Calculated properties

formula  system  method  remark  energy of the activated complex relative to the reactant in the gas phase [eV]
N2H4* → NH2NH* + H* on Mo(110) precovered with 1.7 C6H6/nm²  1.75 nm² cell  r2SCAN+rVV10//rev-vdW-DF2  the same calculation in rev-vdW-DF2 missed its lab check on clean surfaces' barriers; any barrier to entering the layer is left out  -0.98
reaction Rh(acac)(cod)* → Rh(cod)* + acac* on Rh(111) precovered with 11.4 Al per nm²  1.57 nm² cell, acac: acetylacetonate, cod: 1,5-cyclooctadiene  r2SCAN+rVV10//rev-vdW-DF2  the same calculation in rev-vdW-DF2 missed its lab check on clean surfaces' barriers; the layer has a lower arrangement that the search missed; the search may have missed a lower arrangement of the layer; the slab's lower magnetic state isn't used  -4.41
the reaction CH3CH(CH3)OH* → CH3C(CH3)OH* + H* on Ru(0001) precovered with 1.3 hfac per nm²  1.59 nm² cell, hfac: hexafluoroacetylacetonate  RPBE//rev-vdW-DF2  any barrier to entering the layer is left out  1.00